[r²SCAN] Pt5YSb [P4/mmm, No. 123]: lightness in the CIE L*a*b* color space = 85, a* = -3, CIE 1976 b* coordinate = 4, C* = 5